Calculations on gaseous AsCl2(NEtMe)⁻ (doublet, anion of: dichloro(ethylmethylamino)arsine) with ωB97X-D3(BJ) yield a shortest distance from the central arsenic atom to a ligand chlorine atom of 2.484 Å, a longest centre–ligand distance r$_{max}$(As–Cl) of 2.536 Å, a d(As–N) of 1.825 Å, a Cl–As–Cl valence angle of 166 degrees, a Cl-As-N bond angle (min.) of 91 degrees and a maximum Cl-As-N angle of 93 degrees.